Formula  Space group  Case  Theory  Remark  Result
α-Al2O3  R-3c  Hf on Al's site, neutral, 1 unpaired electron, 1e20 defects/cm³, averaged over directions  PBEsol (partly with r2SCAN force constants) + T-matrix and Boltzmann transport  the same calculation in r2SCAN missed its lab check; leaves out scattering by the defect's spin or reorientation; may not be converged in the phonon mesh; the force constants are rough; sensitive to a small gap between the defect's levels  reduction of the lattice thermal conductivity at 300 K 31 %; added thermal resistivity at 300 K 12 m K/kW
tetragonal (P42/nmc) Hf0.5Zr0.5O2 with Gd on 12.5% of the cation sites and compensating vacancies on 3.12% of the O sites  -  clamped to the polar phase's (001) plane at 0% biaxial strain, in its own lowest orientation, one quasi-random Hf14Zr14Gd4O62 cell  PBEsol  not checked against measurements; the tetragonal cell is distorted, and is tetragonal only on average  mean optical permittivity 5.24
the gas-phase dissociative ionization e⁻ + SiHEt → SiEt + H⁺ + 2 e⁻  -  -  ωB97M-V//ωB97X-D3(BJ)  not checked against measurements  thermochemical threshold energy at 0 K 16.71 eV
quartz (SiO2)  P3221  (V_{O} + As_{Si}) complex, charge 0, spin 1/2, about C1 symmetry, nucleus: O with 1 Si at 1.62 Å and 1 As at 1.78 Å, 3.91 Å from the atom with the most spin  DD-PBE0 on HSE06 geometries  -  isotropic ¹⁷O hyperfine coupling a -14.1 MHz; axial ¹⁷O hyperfine coupling b (A∥ = a + 2b) -3.25 MHz; quadrupole coupling eQVzz/h of ¹⁷O -7.11 MHz; net spin on the atom (in its Voronoi cell) 0.011 electrons
CH3CH(CH3)NC adsorbed on the Ni(111) surface  -  -  RPBE//rev-vdW-DF2  the same calculation in rev-vdW-DF2 missed its lab check  formation energy (against CH4(g), NH3(g) and H2(g)) 4.55 eV
hcp Ru  P63/mmc  Ru-vacancy-assisted migration of Ru-site In, path: the lowest for long-range travel  PBEsol  a rival form or path lies close; this method missed its lab check  migration volume (positive if pressure raises the barrier) 2.6 Å³; slope of the migration barrier with tensile biaxial strain in the (001) plane -97 meV/%; slope of the migration barrier with tensile strain under uniaxial stress along [100] (minimum over orientations) -73 meV/%; slope of the migration barrier with tensile strain under uniaxial stress along [100] (maximum over orientations) 20 meV/%
InGaZnO4 (amorphous, quench rate = 270 K/ps)  -  O atom (neighbours Ga at 1.82 Å (which has 4 O), Zn at 1.95 Å (4 O), In at 2.09 Å (3 O); 2.6 Å from the defect) at an O vacancy (charge 0; the missing O was bonded to 1 In and 3 Zn; nearest metals In at 1.4 Å, Zn at 1.7 Å, Zn at 2.1 Å, Zn at 2.4 Å and Ga at 3.7 Å)  r²SCAN  such values missed their lab check; a learned potential made the glass; the sign means little, as η is near 1  quadrupole coupling C_Q of ¹⁷O -5.44 MHz; field-gradient asymmetry η 0.92
Σ83 (992)[1-10] symmetric tilt grain boundary in bcc Ta  -  -  PBEsol  the same calculation in r2SCAN missed its lab check; may depend on the cell's size  grain boundary energy 1.256 J/m²
CH2CHCH2(ads) → CH2CH(ads) + CH2(ads) on mixed-terminated (Co/Si) CoSi(100)  -  -  r2SCAN+rVV10//rev-vdW-DF2  the same calculation in rev-vdW-DF2 missed its lab check; the barrier may be too low, as DFT didn't follow the whole path; the slab's lower magnetic state isn't used  activation barrier from the adsorbed reactant 1.17 eV
polar Pca2₁ phase of Hf0.5Zr0.5O2 with 6.25 cat.% Y and compensating vacancies on 1.56% of O sites  -  (001) film, +1% biaxial strain, Hf15Zr15Y2O63 SQS cell, homogeneous polarization switching via Pbcm with O crossing the cation planes  r2SCAN+rVV10  -  volume per cation site (at the transition state) 33.43 Å³; calculated band gap (at the transition state) 3.76 eV
gaseous GeMe(NH2)3  -  -  PBE0-D3(BJ)  -  Ge-C distance (centre to ligand) 1.938 Å; shortest Ge-N distance (centre to ligand) 1.825 Å; longest Ge-N distance (centre to ligand) 1.836 Å; intrinsic atomic orbital charge on the central Ge 1.31 e; Bader charge on the central Ge 2.06 e
gaseous Nb(OEt)2⁻  -  triplet, anion of: diethoxoniobium  r2SCAN-D4//ωB97X-D3(BJ)  the singlet is spin-contaminated, so the true gap is probably about twice this  electronic energy of the singlet relative to the triplet 0.05 eV
bulk InF3  R-3c  etch reaction InF3(s) + 2 pyridine(g) → InF3(py)2(g) (py = pyridine)  RPBE//r2SCAN+rVV10  only r2SCAN+rVV10 has a lab check's verdict  overall reaction energy per atom removed 0.09 eV
loss of one H from BH2OC(CH3)(CHC(CH3)(O))* to form BHOC(CH3)(CHC(CH3)(O))* and H* on molybdenum (110)  -  -  optB88-vdW//rev-vdW-DF2  the same calculation in rev-vdW-DF2 missed its lab check  activation barrier from the adsorbed reactant 0.31 eV; energy of the transition state relative to the gas-phase reactant -2.91 eV
the gas-phase dissociative electron attachment e⁻ + HfH(NMe2)3 → Hf(NMe2)3 + H⁻  -  -  B2GP-PLYP-D3(BJ)//ωB97X-D3(BJ)  not checked against measurements  thermochemical threshold energy at 0 K 3.00 eV
amorphous In-Ga-Zn oxide (In:Ga:Zn = 1:1:4)  -  Ga atom (bonded to 4 O at 1.82 to 1.86 Å), defect-free, quenched sample 1  HSE06 on r2SCAN geometries  such values missed their lab check; a learned potential made the glass  quadrupole coupling C_Q of ⁷¹Ga -12.5 MHz
the aqueous cleavage of the Si-N bond of Si(NH2)2F-NHSiH3 (a cluster model of silicon nitride) by OH⁻  -  no further explicit waters, etchant at 1 mol/L, associative path  PBE0-D3(BJ)/SMD//B3LYP-D4  this method missed its lab check; with so few waters the separated reactants lie too high, so the etchant seems too reactive; ωB97M-V's Si-N barriers are far below those from measured etch rates  Gibbs energy barrier at 25 °C (largest rise from the reactants or any minimum reached first) 65.5 kJ/mol; log10 of the Eyring rate per bond in s⁻¹ (25 °C, 1 mol/L of etchant) 1.3
Si2H6 on F-precovered Ir(111) (7.8 F/nm²)  -  lateral cell area: 1.03 nm²  r2SCAN+rVV10//rev-vdW-DF2  the same calculation in rev-vdW-DF2 missed its lab check on clean surfaces; an adsorbed state may be short-lived; only a state on top of the layer, and a chemisorbed one may have been missed; it may split as it lands  adsorption energy (negative if bound) -0.29 eV
bare TiN(100)  -  reaction iPrOH → C3H7O* + H* (by C-H scission, with the H going to the surface's N; iPrOH = isopropanol), 1.16 nm² cell, gas at 10 Pa  transition-state theory on r2SCAN+rVV10  this method missed its lab check on sticking probabilities; its electronic state is in doubt; with estimated vibrations  log10 of the prefactor of the reaction from the adsorbed state in s⁻¹ (250 °C) 12.8; log10 of the rate constant of the reaction from the adsorbed state in s⁻¹ (250 °C) 2.2
gaseous PtH  -  name: platinum monohydride  ωB97M-V//ωB97X-D3(BJ)  not checked against measurements; includes a large, rough spin-orbit shift; spin-contaminated; the ion may have a lower form  adiabatic ionization energy 9.31 eV
isolated neutral Mn–Tl atom pair  -  head-on impact, CM-frame energies, lowest electronic state obtained  scalar-relativistic PBE0  not checked against measurements; lacks spin-orbit coupling, which matters here  distance of closest approach (at 1 eV) 2.183 Å; distance of closest approach (at 3 eV) 1.993 Å; distance of closest approach (at 10 eV) 1.717 Å; distance of closest approach (at 30 eV) 1.454 Å; distance of closest approach (at 100 eV) 1.147 Å
amorphous multicomponent oxide with In, Ga and Zn cations in a mole ratio of 5:1:3  -  O atom (bonded to 3 In; 1.68 Å from the defect) at interstitial H (charge +1; as a hydroxyl; nearest metals In at 2.5 Å, In at 2.6 Å, In at 2.7 Å, In at 2.7 Å and In at 3.0 Å)  HSE06 on r2SCAN geometries  such values missed their lab check; a learned potential made the glass  quadrupole coupling C_Q of ¹⁷O -4.31 MHz
amorphous multicomponent oxide with In, Ga and Zn cations in a mole ratio of 1:2:1  -  O atom (bonded to 1 In, 1 Ga and 2 Zn at 1.91 to 2.27 Å), no defects, quench #3  r²SCAN  such values missed their lab check; a learned potential made the glass  quadrupole coupling C_Q of ¹⁷O 3.57 MHz; field-gradient asymmetry η 0.24
CH3C(CH3)N(ads) → CH3C(CH2)N(ads) + H(ads) on Al-terminated θ-phase CuAl2(001)  -  -  rev-vdW-DF2  this method missed its lab check  activation barrier from the adsorbed reactant 0.97 eV